Simulation summary

Crystal  Space group  System  Theory  Remark  Result
Y3Pd3Zn2Cd  Amm2, No. 38  -  r2SCAN  -  lattice parameter a 3.884 Å; cell parameter along the b axis 12.67 Å; c-axis length 7.402 Å; density ρ 7.558 g/cm3; ⟨dNN⟩ 2.758 Å
Al4MnPd5  P4/mmm, No. 123  -  HSE06  not the ground state  computed bandgap 0.00 eV
ordered Hf0.5Zr0.25Ti0.25O2  C2/m, No. 12  -  GAM  -  computed bandgap 2.48 eV
C5H8Cl8V2O5  P21/c  on the lattice of C5H8Cl8Nb2O5  rVV10  -  polycrystalline shear modulus in the Voigt-Reuss-Hill approximation 3.19 GPa; Young's modulus E in the Hill approximation 8.24 GPa; Poisson's ratio νH in the Hill approximation 0.289
C5H4I2OS2  C2/c, No. 15  -  rVV10  -  hole eff. mass (directional harmonic avg.) 0.773 mₑ; polycrystalline shear modulus in the Voigt-Reuss-Hill approximation 7.79 GPa; Young's modulus E in the Hill approximation 19.95 GPa; Poisson's ratio νH in the Hill approximation 0.280
SrSiV2O8  P-3m1, No. 164  -  PBEsol  -  cell volume per atom 13.3 A^3/atom
MgScIr4  F-43m, No. 216  [111] axis strained uniaxially by +1%  r2SCAN  -  density of states within about 0.2 eV of the Fermi energy 0.850 states/eV per atom; energy relative to the unstrained structure 1.450 meV per atom; σ (uniaxial, tension positive) 2.813 GPa
RuSn2  I4/mcm  -2.4% uniaxial strain along [100], other dimensions held  r2SCAN  -  ⟨dNN⟩ 2.761 Å; minimum first-shell distance around Ru 2.761 Å; maximum first-shell Ru–neighbour separation r_max 2.885 Å
CuMnO2  P-1, No. 2  -  HSEsol  -  computed bandgap 2.02 eV
MgZrO3  P4mm, No. 99  -  r2SCAN+D3(BJ)  -  cell volume per atom 13.9 A^3/atom
CsScH2P2O8  P21/c, No. 14  [100] axis strained uniaxially by +4.5%  HSEsol+SOC  -  effective mass of electrons 1.01 mₑ
CaInBr3  Pnma, No. 62  -  r2SCAN+rVV10  doubtful: it includes the strain energy of another functional's geometry  formation energy -1.86 eV per atom